Within r²SCAN+rVV10, the BH3 adsorption complex on fully NH-terminated TiN(111), the NH sitting in the following N layer positions (molecular adsorbate, areal density 1.08 nm⁻²) (remark: an idealized termination; a bond of the surface opens) is found to have a shortest bond from adsorbate B to surface N of 1.56 Å and a largest Δr(B–H) upon adsorption of 0.053 Å.
Within rev-vdW-DF2, BCl3 on θ-TaN(0001) capped by one full layer of NH standing in for the next N layer (molecular adsorbate, areal density 1.12 nm⁻²) (remark: an idealized termination; a bond of the surface opens) is found to have a shortest bond from adsorbate B to surface N of 1.50 Å.
Within r²SCAN+rVV10, BCl3 adsorbed on NH2/NH3-terminated GaN(0001), 3 NH2 and 1 NH3 per 4 top Ga atoms (molecular adsorbate, areal density 0.95 nm⁻²) (remark: the slab has an unscreened polarization field) is found to have a shortest bond from adsorbate B to surface N of 1.59 Å, a shortest H···Cl hydrogen-bond distance (surface N-H donor) of 2.27 Å and a largest Δr(B–Cl) upon adsorption of 0.155 Å.